Computed values

Within BEEF-vdW, the (10-10) face of CmCl3 in No. 176 (19.1 Å thick) is found to have a net moment of 1.75 μB/atom. Heusler VRu2Ga was studied in TM, where its density of states within about 0.4 eV of the Fermi level equals 0.256 states/eV per atom.